Simulation summary

CsZnScTe2Se (Cmcm) by r2SCAN+rVV10 → mean Cs Bader volume 37.0 Å^3, mean Zn Bader volume 14.9 Å^3, mean Sc Bader volume 11.6 Å^3, mean Te Bader volume 44.7 Å^3, mean Se Bader volume 33.0 Å^3
Mg4TiIn5 (P4/mmm) by r2SCAN → mean Mg Bader volume 8.1 Å^3, mean Ti Bader volume 14.8 Å^3, mean In Bader volume 34.3 Å^3
SiH2 (P21/m) by r2SCAN+rVV10 → mean Si Bader volume 14.7 Å^3, mean H Bader volume 12.7 Å^3
Hf2Sn (Pnma) by r2SCAN → mean Hf Bader volume 18.7 Å^3, mean Sn Bader volume 27.1 Å^3
K3LiHf2Te6 (C2/m) by r2SCAN+rVV10 → mean K Bader volume 22.0 Å^3, mean Li Bader volume 4.3 Å^3, mean Hf Bader volume 15.2 Å^3, mean Te Bader volume 47.0 Å^3
Ba2In2Ge2As (C2/m) by r2SCAN → mean Ba Bader volume 29.6 Å^3, mean In Bader volume 32.6 Å^3, mean Ge Bader volume 29.5 Å^3, mean As Bader volume 33.6 Å^3
SrYMgIn (P4mm) by r2SCAN → mean Sr Bader volume 23.0 Å^3, mean Y Bader volume 21.8 Å^3, mean Mg Bader volume 33.9 Å^3, mean In Bader volume 43.8 Å^3
Pb3(B3O7)(NO3) (Pnma) by r2SCAN → mean Pb Bader volume 25.1 Å^3, mean B Bader volume 1.3 Å^3, mean N Bader volume 5.4 Å^3, mean O Bader volume 14.6 Å^3